corundum (aluminum(III) oxide), substitutional Hf impurity at the Al site, N_defect = 1e20 cm^-3, charge state -1, free-carrier scattering omitted / r²SCAN + T-matrix and Boltzmann transport (remark: this method missed its lab check on dopants that give free carriers) / average mass-only phonon-defect scattering rate at 2 THz: 3.8 ns⁻¹ / average mass-only phonon-defect scattering rate at 3 THz: 57 ns⁻¹ / average mass-only phonon-defect scattering rate at 4 THz: 550 ns⁻¹ / average mass-only phonon-defect scattering rate at 6 THz: 90 ns⁻¹ / average mass-only phonon-defect scattering rate at 8 THz: 71 ns⁻¹ / average mass-only phonon-defect scattering rate at 12 THz: 43 ns⁻¹
cubic Y2O3 (Ia-3), N on O's site next to N on O's site, charge -1, spin 1/2, about C2 symmetry, nucleus: Y with 2 N at 2.25 to 2.26 Å and 4 O at 2.30 to 2.35 Å, 2.25 Å from the atom with the most spin / HSE06 (remark: this charge is never the stable one; the isotropic part lacks core polarization) / isotropic hyperfine constant a of yttrium-89: 12.9 MHz / axial component b of the ⁸⁹Y hyperfine tensor (where A∥ = a + 2b): 0.17 MHz
Be+Ti co-substituted rocksalt GaN (cation-site fractions: 4.17% Be, 4.17% Ti), cell and ions relaxed to zero stress, single Ga44Be2Ti2N48 SQS cell / r²SCAN+rVV10 / effective CN of N: 5.7 / average bond length lav of N: 2.081 Å
α-cristobalite SiO2(101) slab with 4.9 single Si–OH groups per square nanometer of surface, reaction O-WCl5* + H → O-WCl4* + HCl (ligand's removal by a hydrogen atom; following O-H* + WCl6 → O-WCl5* + HCl; the grafted W is bonded to one O of the surface), simulation box cross-sectional area: 1.63 nm2 / r²SCAN+rVV10 / E_HOMO − E_vac of the slab before the reaction step: -8.19 eV / pre-reaction slab LUMO (vs. vacuum): -6.00 eV / post-reaction HOMO level of the slab relative to E_vac (any gaseous by-product removed): -6.16 eV / position of the reacted slab's lowest empty electronic state relative to E_vac after release of any product gas: -5.17 eV
a-ZrO2 on a-Al2O3, Zr atom (bonded to 6 O at 1.94 to 2.49 Å; 2.6 Å from the defect's centre; 0.5 Å into the amorphous ZrO2 from the interface) at an O vacancy (charge +2; 2.0 Å into the amorphous Al2O3 from the interface) in a stack / PBEsol ΔSCF on HSE06 geometries (remark: atoms' shifts narrowly missed their lab check; one small model of the interface; includes a wider rearrangement of the stack) / ΔBE (Zr 3d, same atom, with defect minus without): 0.39 eV / initial-state term of ΔEB(Zr 3d) relative to the same atom in the defect-free model: 0.39 eV / final-state contribution to the Zr 3d core-level shift relative to the same atom without the defect: 0.00 eV
bare MgO (100) substrate, C atom (in C5HF6O2; bonded to 3 F and C; one of 2 alike) of reacted hexafluoroacetylacetone (enol) (split into C5HF6O2 (on Mg) and H (on O)), at a coverage of 0.71/nm² / r²SCAN ΔSCF on r²SCAN+rVV10 geometries (remark: not checked against measurements; other products may be lower) / initial-state part of the C 1s shift (relative to C bonded to 3 F and C in gaseous Hhfac, a mean over 2 such atoms): -0.62 eV
amorphous In-Zn oxide (In:Zn = 1:2), Zn atom (neighbours O at 1.88, 1.98 and 2.08 Å; H at 1.60 Å; nearest metal Zn at 2.58 Å; 1.6 Å from the defect) at interstitial H (charge -1; as H on metal; nearest metals Zn at 1.6 Å, Zn at 1.7 Å, Zn at 3.2 Å, Zn at 3.2 Å and Zn at 3.2 Å) / LAK on r²SCAN geometries (remark: such values missed their lab check; a learned potential made the glass; usually not the lowest form at this charge; the sign means little, as η is near 1) / C_Q(⁶⁷Zn): 26.6 MHz / quadrupolar asymmetry: 0.95
tetragonal rutile tin(IV) oxide, substitutional Co impurity at the Sn site, overall spin moment 1 μB when the defect charge is 0, 2 μB when it is -1, metastable arrangement when it is -1 / HSE06 (remark: a lower electronic state was found; from an extrapolated curve; such barriers missed their lab check, and real ones can be far lower) / classical electron-capture energy barrier from the crossing of the configuration-coordinate curves, initial charge 0: 0.03 eV
the second transition state in the aqueous cleavage of the Si-N bond of SiF3-N(SiH3)2 (a cluster model of silicon nitride) by HF, 4 further explicit waters, etchant at 1 mol/L, associative path; at this point: H transfer / B3LYP-D4/C-PCM / d(Si–N) for the bond to the leaving group: 1.809 Å / imaginary frequency magnitude: 837 cm⁻¹
hafnium metal (P6_3/mmc, hexagonal), substitutional Ti / r²SCAN (remark: not checked against measurements) / solution energy of Ti relative to bulk Ti: 0.15 eV
splitting of the silicon model compound SiH2(SiH3)-SiH3 at the Si-Si bond by the OH⁻ anion in water, 1 M etchant, 6 more waters treated explicitly, associative channel / ωB97M-V/C-PCM//B3LYP-D4 (remark: this method missed its lab check) / largest free energy barrier at 25 °C measured from the reactants or any preceding minimum: 57.8 kJ mol⁻¹ / lg(k/s⁻¹) per bond from Eyring theory at 25 °C and c(etchant) = 1 mol/L: 2.7
amorphous In-Ga-Zn-O (In:Ga:Zn = 1:4:1), O atom (bonded to 1 In, 1 Ga and 1 Zn at 1.81 to 2.12 Å), pristine, quenched model 6 / LAK on r²SCAN geometries (remark: such values missed their lab check; a learned potential made the glass) / oxygen-17 quadrupolar coupling C_Q: 5.12 MHz